Simulation summary

GeSiC (space group P1); HSE (remark: doubtful); electronic DOS in a window of about ±0.4 eV centered on the Fermi energy 0.100 states/eV per atom
CuBaO2 (space group P4/mmm); HSE12s; electronic DOS in a window of about ±0.4 eV centered on the Fermi energy 0.151 states/eV per atom
CuRu2Ti3 (space group P4/mmm); optPBE-vdW; electronic DOS in a window of about ±0.4 eV centered on the Fermi energy 0.696 states/eV per atom
SnSc4C2Sb (space group P-6m2); HSE; electronic DOS in a window of about ±0.4 eV centered on the Fermi energy 0.255 states/eV per atom
Co2FeCr (space group P4/mmm); r²SCAN+rVV10 (remark: doubtful); electronic DOS in a window of about ±0.4 eV centered on the Fermi energy 0.618 states/eV per atom; spin polarization around the Fermi energy -85.79 %; maximum atom-resolved spin moment 3.132 μB
AuPd6Ba2B (space group R-3m), Ag_Pd center, substituted fraction x = 1/24; r²SCAN+rVV10; electronic DOS in a window of about ±0.4 eV centered on the Fermi energy 0.272 states/eV per atom
Ga2ZnY3 (space group P-3m1); HSE; electronic DOS in a window of about ±0.4 eV centered on the Fermi energy 0.413 states/eV per atom
Ti2N2S (space group P63/mmc), As substituting for S, 1 in 6; GGA-PBEsol; electronic DOS in a window of about ±0.4 eV centered on the Fermi energy 0.161 states/eV per atom
AuPt2Ni2Sc (space group Imm2); r²SCAN; electronic DOS in a window of about ±0.4 eV centered on the Fermi energy 0.765 states/eV per atom; G_Hill 78.88 GPa; Young's modulus E in the Hill approximation 208.2 GPa; isotropic Poisson ratio (VRH) 0.320; longitudinal wave velocity of the polycrystalline aggregate 4.629 km/s; aggregate shear-wave velocity V_S 2.384 km/s
Hf5BN4 (space group I4/m), C_N center, substituted fraction x = 1/12; r²SCAN; electronic DOS in a window of about ±0.4 eV centered on the Fermi energy 0.221 states/eV per atom
KAg3ClF5 (space group Pm); HLE17; electronic DOS in a window of about ±0.4 eV centered on the Fermi energy 0.440 states/eV per atom
Al2CuMo5 (space group P-4m2), neutral V_Mo center (next to 4 Al, 2 Cu and 8 Mo), cell size N_atoms = 32; HISS; electronic DOS in a window of about ±0.4 eV centered on the Fermi energy 0.407 states/eV per atom
IrSc3O7 (space group C2221), neutral Sc_i center, cell size N_atoms = 44; r²SCAN (remark: not the ground state; doubtful: the average over energy may be far from the value at the Fermi level itself, and can even change the other way); electronic DOS in a window of about ±0.4 eV centered on the Fermi energy 0.143 states/eV per atom; spin polarization around the Fermi energy -87.82 %
Y3Au5 (space group P-62m); OFR2; electronic DOS in a window of about ±0.4 eV centered on the Fermi energy 0.604 states/eV per atom
BiIn2Se2S2 (space group Imma); OFR2; electronic DOS in a window of about ±0.4 eV centered on the Fermi energy 0.252 states/eV per atom
PtHf2S2Te2Se2 (space group Cm); vdW-DF2; electronic DOS in a window of about ±0.4 eV centered on the Fermi energy 0.361 states/eV per atom
InPt5 (space group P-62m), Co_Pt center (next to 3 In and 9 Pt), 20% Co doping; AM05; electronic DOS in a window of about ±0.4 eV centered on the Fermi energy 1.024 states/eV per atom; spin polarization around the Fermi energy -49.34 %; net μ_spin per cell 2.119 μB; maximum atom-resolved spin moment 1.758 μB
CaY3Pt8 (space group P3m1), neutral Y-on-Pt antisite (site 4 of 4), 36-atom cell; r²SCAN+rVV10+SOC; electronic DOS in a window of about ±0.4 eV centered on the Fermi energy 0.559 states/eV per atom
Sc2N (space group R-3m), neutral V_N center (site 2 of 2), cell size N_atoms = 24; BEEF-vdW; electronic DOS in a window of about ±0.4 eV centered on the Fermi energy 0.948 states/eV per atom
Co3Ag2Cu2 (space group R3m), Ni substituting for Cu (site 2 of 2), 25% Ni; r²SCAN; electronic DOS in a window of about ±0.4 eV centered on the Fermi energy 0.649 states/eV per atom; spin polarization around the Fermi energy -59.05 %; net μ_spin per cell 11.98 μB; maximum atom-resolved spin moment 2.053 μB
TiSc4N4 (space group I4/m), Zr_Sc center, substituted fraction x = 1/16; GGA-PBEsol; electronic DOS in a window of about ±0.4 eV centered on the Fermi energy 0.415 states/eV per atom
TiZr2Si2 (space group P4/mbm); HSE; electronic DOS in a window of about ±0.4 eV centered on the Fermi energy 0.656 states/eV per atom
4Hb-TaSe2 (space group P63/mmc), Sb_Se center (site 2 of 2), substituted fraction x = 1/32; r²SCAN+D3(BJ) (remark: doubtful: the cells may differ in a second way, such as a distortion that only some of them made, so their differences needn't come from the stated change); electronic DOS in a window of about ±0.4 eV centered on the Fermi energy 0.524 states/eV per atom
Ga4CaSr (space group F-43m); r²SCAN (remark: doubtful); electronic DOS in a window of about ±0.4 eV centered on the Fermi energy 0.501 states/eV per atom
LuY15As2P6Te8 (space group Cm); HSE; electronic DOS in a window of about ±0.4 eV centered on the Fermi energy 0.306 states/eV per atom
RuScK2O6 (space group Fm-3m), neutral Sc_Ru center, cell size N_atoms = 40; r²SCAN+rVV10; electronic DOS in a window of about ±0.4 eV centered on the Fermi energy 0.497 states/eV per atom
MoTiSiC3 (space group P3m1), Ge_C center (site 1 of 6), substituted fraction x = 1/18; OFR2; electronic DOS in a window of about ±0.4 eV centered on the Fermi energy 0.256 states/eV per atom
W5Ge4Si6 (space group I4mm); optB86b-vdW; electronic DOS in a window of about ±0.4 eV centered on the Fermi energy 0.183 states/eV per atom
Zr6HfSc (space group Amm2), Ti_Hf center, substituted fraction x = 1/4; HSE; electronic DOS in a window of about ±0.4 eV centered on the Fermi energy 0.598 states/eV per atom
ZrP (space group R3m), As substituting for P (site 2 of 2), 1 in 14; HSE; electronic DOS in a window of about ±0.4 eV centered on the Fermi energy 0.209 states/eV per atom
InCu2 (space group Cmcm), neutral V_Cu center, cell size N_atoms = 36; HSE12; electronic DOS in a window of about ±0.4 eV centered on the Fermi energy 0.211 states/eV per atom
BiZn2Y5 (space group I4/mcm), Pd_Zn center, substituted fraction x = 1/8; HSE; electronic DOS in a window of about ±0.4 eV centered on the Fermi energy 0.573 states/eV per atom